With DFT (PBEsol), we obtain for PdPtGeSi [Pm] (-2% biaxial strain in the (001) plane) a mean atomic volume of 15.1 A^3/atom.
With r2SCAN meta-GGA, we obtain for trigonal In2GaP3 [P3m1] an arithmetic mean of the Voigt and Reuss shear moduli of 39.43 GPa, a VRH Young's modulus of 100.2 GPa, a C11 of 130.8 GPa, a C12 of 45.56 GPa and a C13 of 39.01 GPa.